{"formula": "cadmium-doped ZnO, rocksalt phase, doping level 33.3% of cation sites", "case": "cell and ions relaxed to zero stress, single Zn32Cd16O48 SQS cell", "xc": "HSE06 on r²SCAN+rVV10 geometries", "remark": "this method missed its lab check", "calculated E_g (counting any defect levels) [eV]": 1.74}
{"formula": "polar orthorhombic (Pca21) ZrO2 with Gd on 6.25% of the cation sites and compensating vacancies on 1.56% of the O sites", "case": "(001) film at +3% biaxial strain, one quasi-random Zr30Gd2O63 cell, uniform polarization reversal through the tetragonal structure", "xc": "HSE06 on r²SCAN+rVV10 geometries", "remark": "the tetragonal structure is no minimum here, so the path may pass by others; 4f levels left out", "calculated E_g (at the transition state) [eV]": 5.02}
{"formula": "monolayer SnSe (SnS type)", "case": "biaxial strain of +4%, optimized from a polar starting geometry", "xc": "HSE06 on r²SCAN+rVV10 geometries", "remark": "not checked against measurements", "calculated E_g [eV]": 1.93}
{"formula": "B-substituted GaN in the layered hexagonal phase, kept flat, with B at 8.33% cation-site occupancy", "case": "Ga44B4N48 SQS supercell, one configuration, coherent with wurtzite (0001) at +2% biaxial strain", "xc": "HSE06 on r²SCAN+rVV10 geometries", "remark": "this method missed its lab check", "calculated E_g (counting any defect levels) [eV]": 3.30}
{"formula": "Pca2_1 Hf0.5Zr0.5O2:Ca with 3.12% Ca on the cation sublattice and 1.56% compensating plus 1.56% uncompensated V_O on the O sublattice", "case": "no applied stress, one quasirandom Zr16Hf15CaO62 supercell, single-domain homogeneous reversal by way of the T phase (P4_2/nmc)", "xc": "HSE06 on r²SCAN+rVV10 geometries", "calculated E_g (at the transition state) [eV]": 2.30}
{"formula": "planar-constrained hexagonal h-AlN with 25% of the cations replaced by Mg and 12.5% by Ta", "case": "Al30Mg12Ta6N48 SQS supercell, one configuration, coherent with wurtzite (0001) at +3% biaxial strain", "xc": "HSE06 on r²SCAN+rVV10 geometries", "remark": "this method missed its lab check", "calculated E_g (counting any defect levels) [eV]": 1.72}
{"formula": "t-phase ZrO2 (space group P42/nmc) with 6.25 cation% Ge", "case": "polar-phase (001) in-plane lattice, ε_∥ = +2%, this phase in its lowest-energy epitaxial orientation, single quasirandom Zr30Ge2O64 supercell", "xc": "DFT-LDA", "remark": "not checked against measurements; the tetragonal cell is distorted, and is tetragonal only on average", "calculated E_g (counting any defect levels) [eV]": 4.03}
{"formula": "t-phase Hf0.5Zr0.5O2 (space group P42/nmc) with 6.25 cation% Si", "case": "polar-phase (111) in-plane lattice, ε_∥ = +3%, this phase in its lowest-energy epitaxial orientation, single quasirandom Hf15Zr15Si2O64 supercell", "xc": "HSE06 on r²SCAN+rVV10 geometries", "remark": "not checked against measurements; the tetragonal cell is distorted, and is tetragonal only on average", "calculated E_g (counting any defect levels) [eV]": 5.74}
{"formula": "Mg-doped m-ZrO2 (P21/c), 9.38 cat% Mg, with 4.69% compensating O vacancies", "case": "cell and ions relaxed to zero stress, single Zr29Mg3O61 SQS cell", "xc": "r2SCAN meta-GGA", "remark": "not checked against measurements", "calculated E_g (counting any defect levels) [eV]": 4.01}
{"formula": "polar orthorhombic (Pca21) HfO2 with Mg on 3.12% of the cation sites and compensating vacancies on 1.56% of the O sites", "case": "clamped to the polar phase's (111) plane at -3% biaxial strain, in its own lowest orientation, one quasi-random Hf31MgO63 cell", "xc": "HSE06 on r²SCAN+rVV10 geometries", "remark": "not checked against measurements", "calculated E_g (counting any defect levels) [eV]": 5.42}
{"formula": "tetragonal (P42/nmc) ZrO2 with La on 6.25% of the cation sites and Ta on 6.25% of the cation sites", "case": "clamped to the polar phase's (001) plane at 0% biaxial strain, in its own lowest orientation, one quasi-random Zr28La2Ta2O64 cell", "xc": "DFT (PBEsol)", "remark": "not checked against measurements", "calculated E_g (counting any defect levels) [eV]": 3.88}
{"formula": "4H phase of SrGeO3", "case": "P21, fully optimized at zero pressure", "xc": "HSE06 on r²SCAN+rVV10 geometries", "remark": "not checked against measurements; the 4H hexagonal cell's phonons weren't tested", "calculated E_g [eV]": 4.11}